Calculated properties

Formula, Space group, System, Method, Remark, Result
Fe4Ni5(100) slab, No. 139, 7.5 Å film, DFT-HSE06, -, "near-Fermi-level density of states (DOS, window half-width ≈ 0.2 eV) 0.247 states/eV per atom; spin polarisation in the vicinity of the Fermi level 0.22 %; maximum site-projected spin moment 3.285 Bohr magnetons"
Sr2PdAg(010) slab, No. 11, 9.2 Å film, r2SCAN+SOC, -, "near-Fermi-level density of states (DOS, window half-width ≈ 0.2 eV) 0.572 states/eV per atom"
Sr2PtIn6(10-10) slab, No. 164, 17.1 Å film, DFT-r2SCAN, doubtful, "near-Fermi-level density of states (DOS, window half-width ≈ 0.2 eV) 0.508 states/eV per atom"
Zr2TiSi2(100) slab, No. 127, 3.4 Å film, DFT (LDA), -, "near-Fermi-level density of states (DOS, window half-width ≈ 0.2 eV) 1.465 states/eV per atom"
TiPt, Pnma, "(001) surface, 8.2 Å film", DFT-PBEsol, -, "near-Fermi-level density of states (DOS, window half-width ≈ 0.2 eV) 0.931 states/eV per atom"
Fe10Si, -, "(100) thin film, about 10 Å thick, with Ni for the outermost Fe", DFT-PBEsol, -, "near-Fermi-level density of states (DOS, window half-width ≈ 0.2 eV) 1.013 states/eV per atom; spin polarisation in the vicinity of the Fermi level -23.75 %; maximum site-projected spin moment 2.789 Bohr magnetons"
ScTeSe4, No. 12, -, HSE12s+SOC, -, "near-Fermi-level density of states (DOS, window half-width ≈ 0.2 eV) 0.381 states/eV per atom"
MoPt5Cu4, No. 123, -, DFT-PBEsol, -, "near-Fermi-level density of states (DOS, window half-width ≈ 0.2 eV) 0.781 states/eV per atom"
TaSn2(100) slab, No. 70, 5.6 Å film, DFT-r2SCAN, -, "near-Fermi-level density of states (DOS, window half-width ≈ 0.2 eV) 0.601 states/eV per atom"
ZrCuGeAs(100) slab, No. 129, 5.5 Å film, DFT-r2SCAN, -, "near-Fermi-level density of states (DOS, window half-width ≈ 0.2 eV) 0.684 states/eV per atom"
La5NS4(11-20) slab, No. 166, 4.0 Å film, DFT-r2SCAN, -, "near-Fermi-level density of states (DOS, window half-width ≈ 0.2 eV) 0.919 states/eV per atom"
Ru2PtGa3(101) slab, No. 123, 8.6 Å film, DFT-PBEsol, -, "near-Fermi-level density of states (DOS, window half-width ≈ 0.2 eV) 0.585 states/eV per atom"